crystal	symmetry	system	theory	outer atoms move out from slab middle (Li) [Å]
LiYbCu2P2	P-3m1	(0001) surface, ending in half a plane of Li over Cu	r²SCAN	-0.10